Relaxed structures from a DFT study of As on W's site in free-standing monolayer 2H-WS2

They can include metastable forms and reference structures, such as a clean host or a free molecule. Learned potentials proposed many of the starting structures, and made any amorphous part.

A slab (AsS72W35, charge +2, net moment 1 μB), relaxed in r2SCAN+rVV10:
108
Lattice="19.0199 0 0 -9.5099 16.4717 0 0 0 19" pbc="T T F"
S 6.346 1.832 7.935
S 9.508 1.832 7.932
S 12.67 1.833 7.935
S 4.761 4.576 7.937
S 7.925 4.575 7.935
S 11.091 4.575 7.935
S 14.255 4.576 7.937
S -1.6 4.655 7.915
S 1.596 4.655 7.915
S -3.179 7.338 7.933
S -0.002 7.348 7.934
S 3.175 7.338 7.932
S 6.342 7.317 7.931
S 9.508 7.315 7.934
S 12.674 7.317 7.931
S -4.748 10.053 7.932
S -1.584 10.068 7.929
S 1.58 10.068 7.929
S 4.744 10.053 7.931
S 7.921 10.054 7.935
S 11.095 10.054 7.935
S -6.296 12.769 7.922
S -3.149 12.795 7.932
S -0.002 12.803 7.929
S 3.145 12.795 7.932
S 6.292 12.769 7.922
S 9.508 12.804 7.946
S -4.68 15.525 7.916
S 4.676 15.525 7.916
S -1.569 15.551 7.932
S 1.566 15.551 7.932
S 3.149 1.826 7.962
S 15.867 1.826 7.962
S -0.003 1.946 7.97
S -7.818 15.511 7.963
S 7.815 15.512 7.964
W 9.508 0.002 9.499
W 4.756 2.741 9.5
W 7.928 2.745 9.499
W 11.088 2.745 9.5
W 14.26 2.741 9.5
W -1.599 2.877 9.501
W 1.595 2.876 9.5
W -3.185 5.515 9.5
W -0.002 5.524 9.5
W 3.181 5.515 9.5
W 6.342 5.494 9.499
W 9.508 5.488 9.499
W 12.674 5.494 9.5
W 4.759 8.234 9.499
W 7.922 8.228 9.499
W 11.094 8.228 9.5
W 14.257 8.233 9.5
W -1.592 8.251 9.499
W 1.588 8.251 9.499
W -6.327 10.958 9.5
W -3.163 10.97 9.499
W -0.002 10.979 9.499
W 3.159 10.97 9.499
W 6.323 10.959 9.499
W 9.508 10.969 9.5
W -7.861 13.651 9.499
W -4.726 13.708 9.499
W -1.572 13.719 9.499
W 1.569 13.719 9.499
W 4.722 13.707 9.499
W 7.857 13.651 9.499
W -6.224 16.413 9.5
W 6.22 16.414 9.5
As 9.508 16.403 9.483
W -3.143 16.469 9.499
W 3.139 16.469 9.499
S 3.149 1.826 11.039
S 15.867 1.826 11.039
S -0.002 1.941 11.023
S -7.821 15.514 11.028
S 7.818 15.514 11.028
S 6.346 1.832 11.064
S 9.508 1.831 11.067
S 12.669 1.832 11.065
S 4.761 4.576 11.062
S 7.925 4.575 11.064
S 11.091 4.575 11.064
S 14.255 4.576 11.063
S -1.599 4.655 11.085
S 1.596 4.655 11.085
S -3.179 7.338 11.067
S -0.002 7.348 11.065
S 3.175 7.338 11.066
S 6.342 7.317 11.067
S 9.508 7.315 11.065
S 12.674 7.317 11.068
S -4.747 10.053 11.067
S -1.584 10.068 11.069
S 1.58 10.068 11.069
S 4.744 10.053 11.067
S 7.921 10.054 11.064
S 11.095 10.054 11.064
S -6.296 12.769 11.076
S -3.149 12.795 11.066
S -0.002 12.803 11.069
S 3.145 12.795 11.066
S 6.292 12.769 11.077
S 9.508 12.805 11.053
S -4.679 15.525 11.083
S 4.676 15.525 11.083
S -1.569 15.55 11.066
S 1.565 15.551 11.066

A slab (AsS72W35, charge +2, net moment 1 μB), relaxed in r2SCAN+rVV10:
108
Lattice="19.0199 0 0 -9.5099 16.4717 0 0 0 19" pbc="T T F"
S 3.18 1.835 7.947
S 6.356 1.836 7.936
S 9.515 1.837 7.933
S 12.679 1.839 7.938
S 1.603 4.64 7.923
S 4.769 4.585 7.936
S 7.934 4.58 7.936
S 11.098 4.579 7.936
S 14.263 4.584 7.936
S -1.592 4.66 7.917
S -3.17 7.341 7.934
S 3.181 7.337 7.933
S 6.349 7.32 7.933
S 9.515 7.321 7.936
S 12.683 7.322 7.933
S 0.007 7.351 7.934
S -4.737 10.055 7.934
S -1.573 10.072 7.931
S 1.586 10.07 7.931
S 4.748 10.053 7.934
S 7.933 10.06 7.938
S 11.102 10.059 7.936
S -6.27 12.762 7.917
S -3.14 12.801 7.934
S 0.004 12.809 7.931
S 3.151 12.8 7.936
S 6.282 12.763 7.915
S -4.69 15.539 7.923
S 4.684 15.53 7.915
S -1.565 15.557 7.933
S 1.571 15.556 7.934
S 15.866 1.819 7.96
S -0.01 1.945 7.968
S 9.509 12.83 7.96
S -7.83 15.489 7.968
S 7.831 15.502 7.973
As 0.056 0.032 9.499
W 6.372 0 9.501
W 9.514 0.008 9.501
W 12.657 0 9.5
W 11.094 2.748 9.501
W 1.621 2.843 9.5
W 4.769 2.753 9.5
W 7.936 2.751 9.501
W 14.271 2.751 9.5
W -1.59 2.877 9.499
W -3.178 5.519 9.501
W 0.005 5.529 9.501
W 3.186 5.517 9.501
W 6.351 5.497 9.501
W 9.516 5.494 9.501
W 12.682 5.497 9.501
W -4.752 8.237 9.501
W 4.764 8.234 9.501
W 7.928 8.233 9.501
W 11.102 8.233 9.501
W -1.582 8.254 9.501
W 1.595 8.251 9.501
W -6.319 10.959 9.501
W -3.152 10.974 9.501
W 0.007 10.984 9.501
W 3.163 10.972 9.501
W 6.329 10.96 9.5
W 9.519 10.983 9.5
W -7.813 13.655 9.499
W -4.719 13.711 9.501
W -1.566 13.726 9.501
W 1.574 13.725 9.501
W 4.731 13.712 9.5
W 7.823 13.651 9.499
W 6.224 16.42 9.499
W -6.237 16.453 9.5
S 15.867 1.819 11.038
S -0.01 1.944 11.03
S 9.509 12.831 11.038
S -7.83 15.49 11.03
S 7.831 15.502 11.024
S 3.18 1.835 11.052
S 6.356 1.836 11.065
S 9.515 1.838 11.069
S 12.68 1.839 11.063
S 1.602 4.639 11.078
S 4.769 4.585 11.065
S 7.934 4.58 11.066
S 11.098 4.579 11.065
S 14.263 4.583 11.065
S -1.592 4.658 11.084
S -3.17 7.341 11.068
S 3.181 7.337 11.069
S 6.349 7.32 11.069
S 9.515 7.321 11.065
S 12.683 7.322 11.069
S 0.007 7.35 11.068
S -4.737 10.056 11.068
S -1.573 10.072 11.072
S 1.586 10.07 11.071
S 4.748 10.053 11.068
S 7.933 10.061 11.063
S 11.102 10.06 11.065
S -6.271 12.763 11.084
S -3.141 12.802 11.068
S 0.004 12.81 11.071
S 3.152 12.8 11.066
S 6.283 12.764 11.085
S -4.691 15.539 11.078
S 4.685 15.53 11.085
S -1.565 15.557 11.069
S 1.571 15.556 11.068

A slab (AsS72W35, net moment 1 μB), relaxed in r2SCAN+rVV10:
108
Lattice="19.0199 0 0 -9.5099 16.4717 0 0 0 19" pbc="T T F"
S 6.343 1.831 7.937
S 9.51 1.832 7.935
S 12.678 1.831 7.938
S -1.594 4.65 7.924
S 1.594 4.649 7.924
S 4.756 4.575 7.937
S 7.926 4.574 7.937
S 11.095 4.574 7.937
S 14.264 4.575 7.938
S -3.175 7.34 7.933
S 3.176 7.34 7.933
S 6.342 7.316 7.936
S 9.51 7.315 7.936
S 12.678 7.316 7.936
S 0 7.352 7.932
S -4.748 10.058 7.932
S -1.581 10.07 7.931
S 1.582 10.07 7.932
S 4.749 10.058 7.932
S 7.923 10.055 7.938
S 11.097 10.055 7.938
S -6.31 12.779 7.933
S -3.149 12.794 7.932
S 0.001 12.805 7.931
S 3.15 12.795 7.933
S 6.311 12.78 7.933
S 9.51 12.796 7.934
S -7.77 15.517 7.933
S -4.672 15.523 7.921
S -1.565 15.55 7.932
S 1.565 15.55 7.933
S 4.671 15.523 7.922
S 7.77 15.518 7.933
S 3.146 1.821 7.966
S 15.875 1.822 7.966
S 0 1.944 7.973
W 9.51 0 9.499
W 4.752 2.744 9.499
W 7.927 2.744 9.499
W 11.093 2.745 9.5
W 14.268 2.744 9.5
W -1.568 2.851 9.5
W 1.568 2.85 9.5
W -3.18 5.521 9.499
W 0 5.537 9.499
W 3.18 5.521 9.499
W 6.34 5.489 9.499
W 9.51 5.488 9.499
W 12.68 5.489 9.5
W -4.757 8.238 9.499
W 4.758 8.239 9.499
W 7.926 8.228 9.5
W 11.094 8.227 9.5
W -1.587 8.252 9.499
W 1.588 8.252 9.499
W -6.326 10.961 9.5
W -3.162 10.972 9.499
W 0 10.982 9.499
W 3.163 10.972 9.5
W 6.326 10.962 9.5
W 9.51 10.968 9.5
W -7.89 13.666 9.5
W -4.721 13.704 9.5
W -1.572 13.719 9.499
W 1.573 13.719 9.499
W 4.722 13.705 9.5
W 7.891 13.668 9.501
As 9.512 16.03 9.501
W -6.221 16.42 9.5
W 6.221 16.419 9.5
W -3.134 16.465 9.499
W 3.134 16.465 9.5
S 3.146 1.822 11.033
S 15.875 1.822 11.034
S 0 1.945 11.027
S 6.343 1.831 11.061
S 9.51 1.832 11.064
S 12.677 1.832 11.062
S 1.594 4.649 11.075
S 4.756 4.575 11.061
S 7.925 4.574 11.062
S 11.095 4.574 11.062
S 14.264 4.576 11.062
S -1.594 4.65 11.075
S -3.175 7.34 11.066
S 3.175 7.34 11.066
S 6.342 7.316 11.063
S 9.51 7.314 11.063
S 12.679 7.316 11.063
S 0 7.353 11.066
S -4.747 10.058 11.067
S -1.581 10.07 11.067
S 1.582 10.07 11.067
S 4.748 10.058 11.067
S 7.923 10.055 11.062
S 11.097 10.055 11.062
S -6.309 12.778 11.067
S -3.148 12.794 11.066
S 0 12.805 11.067
S 3.149 12.794 11.067
S 6.311 12.779 11.067
S 9.51 12.795 11.067
S -7.77 15.517 11.068
S -4.672 15.523 11.078
S -1.565 15.55 11.066
S 1.565 15.55 11.067
S 4.672 15.524 11.079
S 7.77 15.518 11.068

A slab (AsS72W35, charge +1), relaxed in r2SCAN+rVV10:
108
Lattice="19.0199 0 0 -9.5099 16.4717 0 0 0 19" pbc="T T F"
S 6.34 1.835 7.936
S 9.508 1.834 7.933
S 12.676 1.835 7.936
S 4.756 4.574 7.937
S 7.924 4.576 7.936
S 11.093 4.576 7.936
S 14.26 4.574 7.936
S -1.598 4.667 7.917
S 1.594 4.667 7.916
S -3.18 7.345 7.933
S 3.177 7.344 7.933
S 6.342 7.318 7.934
S 9.508 7.315 7.934
S 12.675 7.318 7.934
S -0.002 7.359 7.932
S -4.751 10.059 7.931
S -1.584 10.074 7.931
S 1.581 10.074 7.931
S 4.748 10.06 7.931
S 7.921 10.054 7.936
S 11.096 10.054 7.936
S -6.315 12.78 7.935
S -3.15 12.795 7.932
S -0.001 12.807 7.93
S 3.147 12.796 7.932
S 6.312 12.781 7.935
S 9.508 12.79 7.93
S -7.764 15.521 7.932
S -4.667 15.52 7.917
S 4.665 15.521 7.917
S 7.763 15.523 7.932
S -1.567 15.553 7.933
S 1.564 15.553 7.933
S 3.128 1.821 7.971
S 15.887 1.822 7.97
S -0.002 1.983 7.96
W 6.37 -0.001 9.5
W 9.508 0.004 9.5
W 12.646 -0.001 9.5
W 4.748 2.743 9.5
W 7.925 2.746 9.5
W 11.091 2.746 9.499
W 14.268 2.743 9.499
W -1.566 2.883 9.499
W 1.561 2.884 9.499
W -3.185 5.523 9.499
W -0.002 5.542 9.499
W 3.182 5.522 9.499
W 6.338 5.492 9.499
W 9.508 5.489 9.499
W 12.678 5.492 9.499
W 4.76 8.24 9.499
W 7.925 8.227 9.499
W 11.091 8.227 9.499
W 14.257 8.24 9.499
W -1.591 8.257 9.499
W 1.588 8.257 9.499
W -6.328 10.961 9.5
W -3.166 10.974 9.499
W -0.001 10.984 9.499
W 3.163 10.974 9.499
W 6.325 10.961 9.5
W 9.508 10.965 9.5
W -4.722 13.706 9.5
W -1.573 13.721 9.5
W 1.57 13.721 9.5
W 4.719 13.707 9.5
W 7.899 13.668 9.5
W 11.118 13.667 9.5
As 9.511 16.02 9.5
W -6.214 16.403 9.5
W 6.213 16.404 9.5
S 3.128 1.821 11.028
S 15.887 1.823 11.028
S -0.002 1.984 11.038
S 6.34 1.835 11.063
S 9.508 1.834 11.066
S 12.676 1.835 11.063
S 4.756 4.574 11.062
S 7.924 4.576 11.062
S 11.093 4.576 11.062
S 14.26 4.575 11.061
S -1.598 4.667 11.08
S 1.594 4.667 11.081
S -3.179 7.344 11.065
S 3.176 7.344 11.065
S 6.342 7.318 11.065
S 9.508 7.314 11.065
S 12.675 7.318 11.065
S -0.002 7.358 11.066
S -4.75 10.059 11.068
S -1.584 10.073 11.068
S 1.581 10.073 11.068
S 4.748 10.059 11.068
S 7.921 10.053 11.063
S 11.096 10.053 11.063
S -6.314 12.779 11.066
S -3.15 12.795 11.068
S -0.001 12.806 11.069
S 3.147 12.795 11.067
S 6.312 12.78 11.065
S 9.508 12.789 11.071
S -7.765 15.521 11.068
S -4.667 15.52 11.084
S 4.665 15.521 11.083
S 7.763 15.523 11.068
S -1.567 15.553 11.066
S 1.564 15.553 11.066

A slab (AsS72W35, charge +1, net moment 2 μB), relaxed in r2SCAN+rVV10:
108
Lattice="19.0199 0 0 -9.5099 16.4717 0 0 0 19" pbc="T T F"
S 6.349 1.832 7.937
S 9.511 1.832 7.934
S 12.673 1.831 7.937
S -1.596 4.644 7.921
S 1.597 4.643 7.921
S 4.762 4.58 7.937
S 7.928 4.575 7.936
S 11.093 4.575 7.936
S 14.259 4.579 7.937
S -3.174 7.336 7.933
S 0.001 7.346 7.935
S 3.175 7.336 7.933
S 6.343 7.317 7.935
S 9.51 7.317 7.936
S 12.677 7.317 7.934
S -4.743 10.052 7.932
S -1.58 10.067 7.931
S 1.581 10.067 7.931
S 4.744 10.052 7.933
S 7.923 10.056 7.937
S 11.097 10.056 7.937
S -6.285 12.765 7.92
S -3.147 12.797 7.934
S 0 12.805 7.931
S 3.147 12.796 7.934
S 6.286 12.765 7.921
S -4.689 15.531 7.92
S 4.689 15.53 7.921
S -1.568 15.551 7.932
S 1.568 15.551 7.932
S 3.167 1.827 7.955
S 15.855 1.826 7.957
S 0 1.935 7.975
S 9.51 12.813 7.955
S -7.831 15.501 7.973
S 7.833 15.503 7.975
W 9.51 0.001 9.499
W 4.761 2.747 9.5
W 7.93 2.746 9.5
W 11.091 2.746 9.5
W 14.26 2.747 9.5
W -1.605 2.854 9.501
W 1.607 2.852 9.501
W -3.18 5.517 9.5
W 0.001 5.525 9.501
W 3.18 5.516 9.5
W 6.344 5.492 9.5
W 9.51 5.489 9.5
W 12.677 5.492 9.5
W -1.588 8.248 9.5
W 1.589 8.248 9.5
W 4.757 8.233 9.5
W 7.925 8.229 9.5
W 11.096 8.229 9.5
W 14.263 8.233 9.5
W -6.321 10.958 9.499
W -3.159 10.97 9.499
W 0 10.98 9.5
W 3.16 10.97 9.5
W 6.322 10.958 9.5
W 9.51 10.973 9.5
W -7.841 13.651 9.5
W -4.724 13.707 9.499
W -1.571 13.721 9.499
W 1.572 13.721 9.5
W 4.724 13.707 9.5
W 7.842 13.652 9.5
W -6.234 16.435 9.5
W 6.235 16.433 9.501
As -9.505 16.467 9.502
W -3.141 16.465 9.499
W 3.141 16.465 9.5
S 3.168 1.827 11.045
S 15.854 1.826 11.044
S 0 1.935 11.027
S 9.51 12.813 11.045
S -7.831 15.501 11.028
S 7.832 15.502 11.028
S 6.349 1.831 11.063
S 9.511 1.832 11.065
S 12.672 1.831 11.063
S -1.596 4.645 11.08
S 1.597 4.643 11.08
S 4.762 4.58 11.063
S 7.928 4.575 11.064
S 11.093 4.575 11.064
S 14.259 4.58 11.063
S -3.175 7.336 11.067
S 0 7.346 11.066
S 3.175 7.336 11.067
S 6.343 7.318 11.066
S 9.511 7.317 11.064
S 12.677 7.317 11.065
S -4.743 10.052 11.067
S -1.58 10.067 11.068
S 1.581 10.067 11.068
S 4.744 10.052 11.067
S 7.924 10.056 11.063
S 11.097 10.056 11.062
S -6.285 12.765 11.079
S -3.147 12.797 11.065
S 0 12.805 11.068
S 3.147 12.796 11.065
S 6.286 12.765 11.079
S -4.688 15.53 11.079
S 4.688 15.53 11.08
S -1.568 15.551 11.067
S 1.568 15.551 11.067

A slab (AsS72W35, charge +1), relaxed in HSE06:
108
Lattice="18.9535 0 0 -9.4768 16.4142 0 0 0 19" pbc="T T F"
S 6.32 1.827 7.941
S 9.477 1.826 7.939
S 12.634 1.827 7.941
S 4.742 4.557 7.942
S 7.898 4.558 7.942
S 11.056 4.558 7.942
S 14.212 4.557 7.942
S -1.59 4.653 7.921
S 1.59 4.653 7.921
S -3.167 7.318 7.938
S 0 7.334 7.937
S 3.168 7.318 7.938
S 6.321 7.29 7.939
S 9.477 7.287 7.939
S 12.632 7.29 7.939
S -4.732 10.023 7.936
S -1.577 10.037 7.936
S 1.577 10.037 7.936
S 4.733 10.023 7.936
S 7.895 10.016 7.942
S 11.059 10.015 7.942
S -6.291 12.733 7.94
S -3.137 12.748 7.937
S 3.137 12.748 7.937
S 6.292 12.733 7.94
S 9.477 12.74 7.934
S 0 12.76 7.935
S -7.735 15.463 7.94
S -4.647 15.463 7.921
S -1.56 15.496 7.938
S 1.559 15.496 7.938
S 4.647 15.463 7.922
S 7.735 15.464 7.94
S 3.118 1.813 7.978
S 15.835 1.813 7.978
S 0 1.981 7.967
W 9.477 0.001 9.5
W 4.735 2.732 9.5
W 7.899 2.734 9.5
W 11.054 2.734 9.5
W 14.219 2.732 9.5
W -1.559 2.879 9.499
W 1.558 2.88 9.5
W -3.172 5.503 9.5
W 0 5.525 9.5
W 3.173 5.503 9.5
W 6.318 5.471 9.5
W 9.477 5.468 9.5
W 12.635 5.471 9.5
W -1.584 8.228 9.5
W 1.584 8.228 9.5
W 4.745 8.211 9.5
W 7.899 8.196 9.5
W 11.054 8.196 9.5
W 14.209 8.21 9.5
W -6.304 10.92 9.5
W -3.153 10.934 9.5
W 0 10.944 9.5
W 3.153 10.934 9.5
W 6.304 10.921 9.5
W 9.477 10.924 9.5
W 7.876 13.616 9.5
W 11.078 13.615 9.5
W -4.703 13.656 9.5
W -1.567 13.67 9.5
W 1.567 13.67 9.5
W 4.703 13.656 9.5
As 9.478 15.979 9.501
W -6.192 16.338 9.5
W 6.192 16.338 9.5
W -3.126 16.411 9.5
W 3.126 16.411 9.5
S 3.118 1.813 11.022
S 15.835 1.814 11.022
S 0.001 1.981 11.032
S 6.319 1.827 11.059
S 9.477 1.826 11.061
S 12.634 1.827 11.059
S 4.741 4.557 11.058
S 7.898 4.558 11.058
S 11.056 4.558 11.058
S 14.212 4.557 11.058
S -1.59 4.653 11.078
S 1.59 4.653 11.078
S -3.167 7.318 11.062
S 0 7.334 11.063
S 3.168 7.318 11.061
S 6.321 7.29 11.061
S 9.477 7.287 11.061
S 12.632 7.29 11.061
S -4.732 10.023 11.064
S -1.577 10.037 11.064
S 1.577 10.037 11.064
S 4.732 10.023 11.064
S 7.895 10.015 11.059
S 11.059 10.015 11.059
S -6.291 12.733 11.061
S -3.137 12.748 11.064
S 3.137 12.748 11.064
S 6.291 12.733 11.061
S 9.477 12.74 11.067
S 0 12.76 11.065
S -7.735 15.463 11.061
S -4.647 15.463 11.079
S -1.56 15.496 11.062
S 1.559 15.496 11.062
S 4.647 15.463 11.079
S 7.735 15.464 11.061

A slab (AsS72W35, charge +1, net moment 2 μB), relaxed in HSE06:
108
Lattice="18.9535 0 0 -9.4768 16.4142 0 0 0 19" pbc="T T F"
S 6.328 1.826 7.941
S 9.478 1.826 7.938
S 12.628 1.826 7.941
S -1.59 4.629 7.924
S 1.592 4.628 7.924
S 4.746 4.565 7.941
S 7.901 4.56 7.94
S 11.055 4.56 7.94
S 14.21 4.565 7.941
S -3.163 7.312 7.937
S 0.001 7.321 7.939
S 3.165 7.311 7.937
S 6.322 7.293 7.939
S 9.478 7.292 7.94
S 12.634 7.293 7.939
S -4.726 10.018 7.937
S -1.575 10.033 7.936
S 1.576 10.033 7.936
S 4.727 10.018 7.937
S 7.896 10.021 7.942
S 11.059 10.021 7.942
S -6.263 12.722 7.925
S 6.264 12.721 7.925
S -3.137 12.754 7.939
S 0 12.761 7.936
S 3.137 12.753 7.938
S -4.673 15.477 7.925
S -1.563 15.498 7.937
S 1.563 15.497 7.937
S 4.672 15.477 7.924
S 3.159 1.823 7.96
S 15.798 1.822 7.961
S 0.001 1.926 7.982
S 9.477 12.767 7.96
S 7.808 15.45 7.982
S -7.809 15.451 7.985
W 9.477 0.001 9.499
As 18.95 0.001 9.503
W 4.747 2.74 9.5
W 7.903 2.737 9.5
W 11.053 2.737 9.499
W 14.209 2.739 9.499
W -1.599 2.845 9.5
W 1.603 2.844 9.5
W -3.168 5.499 9.5
W 0.001 5.506 9.5
W 3.169 5.498 9.5
W 6.323 5.474 9.5
W 9.478 5.471 9.5
W 12.633 5.474 9.499
W -4.739 8.206 9.5
W -1.582 8.22 9.499
W 1.583 8.22 9.499
W 4.741 8.205 9.5
W 7.898 8.201 9.5
W 11.058 8.202 9.5
W -6.298 10.921 9.5
W -3.148 10.933 9.5
W 0.001 10.942 9.499
W 3.149 10.933 9.5
W 6.3 10.92 9.5
W 9.477 10.934 9.5
W -7.814 13.605 9.501
W 7.814 13.604 9.5
W -4.708 13.661 9.5
W -1.566 13.674 9.499
W 1.567 13.674 9.499
W 4.708 13.66 9.5
W -6.212 16.379 9.501
W -3.13 16.408 9.5
W 3.13 16.408 9.499
W 6.213 16.376 9.5
S 3.159 1.824 11.04
S 15.797 1.822 11.038
S 0.001 1.927 11.018
S 9.477 12.767 11.04
S 7.807 15.449 11.019
S -7.809 15.451 11.018
S 6.328 1.826 11.058
S 9.478 1.826 11.06
S 12.628 1.826 11.058
S -1.59 4.629 11.075
S 1.592 4.628 11.075
S 4.746 4.566 11.058
S 7.901 4.56 11.059
S 11.055 4.56 11.059
S 14.21 4.565 11.058
S -3.163 7.312 11.062
S 0.001 7.321 11.061
S 3.164 7.311 11.062
S 6.322 7.293 11.06
S 9.478 7.292 11.059
S 12.634 7.293 11.06
S -4.726 10.018 11.062
S -1.574 10.033 11.063
S 1.576 10.033 11.063
S 4.727 10.018 11.062
S 7.896 10.021 11.058
S 11.059 10.021 11.058
S -6.263 12.722 11.076
S 6.264 12.721 11.075
S -3.136 12.753 11.061
S 0 12.761 11.063
S 3.137 12.753 11.061
S -4.672 15.477 11.076
S -1.562 15.497 11.062
S 1.563 15.497 11.062
S 4.672 15.477 11.075

A slab (AsS72W35, charge +1), relaxed in HSE06:
108
Lattice="18.9535 0 0 -9.4768 16.4142 0 0 0 19" pbc="T T F"
S 6.327 1.825 7.941
S 9.476 1.826 7.939
S 12.627 1.826 7.942
S -1.594 4.642 7.923
S 1.587 4.619 7.926
S 4.744 4.564 7.942
S 7.899 4.56 7.94
S 11.053 4.56 7.94
S 14.208 4.565 7.942
S -3.165 7.316 7.937
S 0.001 7.322 7.938
S 3.163 7.308 7.937
S 6.32 7.293 7.938
S 9.476 7.292 7.94
S 12.632 7.293 7.939
S -4.727 10.02 7.936
S -1.575 10.034 7.935
S 1.576 10.032 7.936
S 4.728 10.019 7.937
S 7.895 10.023 7.942
S 11.059 10.02 7.941
S -6.265 12.721 7.927
S 6.271 12.729 7.927
S -3.137 12.753 7.938
S -0.001 12.76 7.935
S 3.137 12.752 7.938
S -4.676 15.479 7.927
S -1.566 15.497 7.937
S 1.559 15.497 7.937
S 4.662 15.474 7.923
S 3.158 1.824 7.956
S 15.803 1.82 7.968
S -0.022 1.931 7.982
S 9.477 12.764 7.957
S -7.797 15.441 7.97
S 7.803 15.47 7.987
W 9.474 0.001 9.499
W 4.747 2.737 9.5
W 7.901 2.737 9.5
W 11.051 2.737 9.499
W 14.21 2.739 9.5
W 1.606 2.833 9.501
W -1.591 2.863 9.501
W -3.172 5.504 9.5
W -0.002 5.508 9.5
W 3.165 5.494 9.5
W 6.321 5.474 9.5
W 9.476 5.471 9.499
W 12.631 5.474 9.499
W -1.582 8.222 9.499
W 1.583 8.22 9.499
W 4.74 8.205 9.499
W 7.896 8.202 9.499
W 11.056 8.201 9.5
W 14.212 8.208 9.5
W -6.299 10.919 9.5
W -3.149 10.934 9.5
W 0.001 10.942 9.499
W 3.15 10.933 9.499
W 6.3 10.924 9.5
W 9.479 10.933 9.5
W -7.82 13.604 9.501
W 7.829 13.608 9.501
W -4.708 13.659 9.5
W -1.568 13.673 9.499
W 1.565 13.673 9.499
W 4.707 13.662 9.5
As -9.431 16.396 9.501
W -6.217 16.384 9.501
W -3.132 16.409 9.5
W 3.125 16.409 9.5
W 6.205 16.362 9.501
S 3.159 1.825 11.045
S 15.802 1.82 11.032
S -0.022 1.932 11.02
S 9.477 12.764 11.044
S -7.796 15.44 11.032
S 7.802 15.47 11.015
S 6.328 1.825 11.059
S 9.476 1.826 11.06
S 12.627 1.826 11.058
S -1.595 4.643 11.077
S 1.588 4.62 11.074
S 4.744 4.564 11.058
S 7.899 4.561 11.059
S 11.053 4.56 11.059
S 14.207 4.565 11.058
S -3.165 7.316 11.063
S 0.001 7.322 11.061
S 3.163 7.309 11.062
S 6.32 7.293 11.061
S 9.476 7.292 11.059
S 12.632 7.293 11.06
S -4.727 10.019 11.063
S -1.575 10.034 11.063
S 1.576 10.033 11.063
S 4.728 10.019 11.062
S 7.895 10.022 11.057
S 11.06 10.02 11.059
S -6.265 12.721 11.073
S 6.27 12.729 11.074
S -3.136 12.753 11.061
S 0 12.76 11.063
S 3.137 12.752 11.06
S -4.676 15.478 11.073
S -1.565 15.497 11.062
S 1.558 15.496 11.062
S 4.661 15.474 11.077

A slab (AsS72W35, net moment 1 μB), relaxed in HSE06:
108
Lattice="18.9535 0 0 -9.4768 16.4142 0 0 0 19" pbc="T T F"
S 6.321 1.825 7.943
S 9.477 1.826 7.94
S 12.632 1.825 7.943
S -1.589 4.636 7.928
S 1.588 4.636 7.928
S 4.74 4.561 7.943
S 7.898 4.558 7.942
S 11.055 4.559 7.942
S 14.214 4.561 7.943
S -3.164 7.316 7.938
S 0 7.328 7.937
S 3.164 7.316 7.938
S 6.319 7.291 7.941
S 9.477 7.289 7.94
S 12.634 7.291 7.941
S -4.731 10.023 7.937
S -1.576 10.035 7.937
S 1.576 10.035 7.937
S 4.731 10.024 7.937
S 7.895 10.019 7.942
S 11.059 10.019 7.943
S -6.288 12.734 7.937
S -3.138 12.75 7.938
S 3.138 12.75 7.938
S 6.289 12.735 7.938
S 9.477 12.749 7.938
S 0 12.76 7.936
S -7.743 15.461 7.942
S -4.654 15.468 7.926
S -1.559 15.495 7.937
S 1.559 15.495 7.937
S 4.654 15.469 7.926
S 7.744 15.464 7.943
S 3.137 1.815 7.971
S 15.816 1.816 7.971
S -0.001 1.938 7.982
W 9.477 -0.001 9.5
W 4.737 2.736 9.5
W 7.899 2.736 9.5
W 11.054 2.736 9.5
W 14.216 2.736 9.5
W -1.566 2.845 9.5
W 1.565 2.844 9.5
W -3.17 5.504 9.5
W 0 5.52 9.5
W 3.169 5.503 9.5
W 6.319 5.47 9.5
W 9.477 5.469 9.5
W 12.635 5.47 9.5
W -4.741 8.21 9.5
W -1.582 8.224 9.5
W 1.582 8.224 9.5
W 4.741 8.211 9.5
W 7.898 8.199 9.5
W 11.055 8.199 9.5
W -6.303 10.923 9.5
W -3.151 10.934 9.5
W 0 10.944 9.5
W 3.152 10.934 9.5
W 6.303 10.924 9.5
W 9.477 10.929 9.5
W 7.866 13.618 9.5
W 11.089 13.617 9.5
W -4.704 13.656 9.5
W -1.567 13.671 9.5
W 1.567 13.671 9.5
W 4.704 13.657 9.5
As 9.48 15.996 9.501
W -6.199 16.36 9.5
W -3.122 16.407 9.5
W 3.122 16.407 9.5
W 6.198 16.361 9.5
S 3.137 1.816 11.029
S 15.816 1.816 11.029
S -0.001 1.938 11.017
S 6.321 1.825 11.057
S 9.477 1.826 11.059
S 12.632 1.825 11.057
S -1.589 4.636 11.072
S 1.588 4.636 11.071
S 4.74 4.561 11.057
S 7.898 4.558 11.058
S 11.055 4.559 11.058
S 14.214 4.561 11.057
S -3.164 7.316 11.062
S 0 7.328 11.063
S 3.164 7.316 11.062
S 6.319 7.291 11.059
S 9.477 7.289 11.059
S 12.634 7.291 11.059
S -4.731 10.023 11.063
S -1.576 10.035 11.063
S 1.576 10.035 11.063
S 4.731 10.023 11.063
S 7.895 10.019 11.057
S 11.059 10.019 11.057
S -6.288 12.734 11.063
S -3.138 12.75 11.062
S 3.138 12.75 11.062
S 6.289 12.735 11.062
S 9.477 12.748 11.062
S 0 12.76 11.064
S -7.743 15.461 11.059
S -4.654 15.468 11.074
S -1.559 15.495 11.063
S 1.559 15.495 11.063
S 4.654 15.469 11.074
S 7.744 15.464 11.057
